Computed values

Nb4CoSi (space group P4/mcc), (211) surface by r²SCAN => E$_{ad}$ (intact N$_{2}$, r2SCAN) -3.19 eV
orthorhombic Fe3B (space group Pnma), (011) surface by r²SCAN => E$_{ad}$ (intact N$_{2}$, r2SCAN) -0.93 eV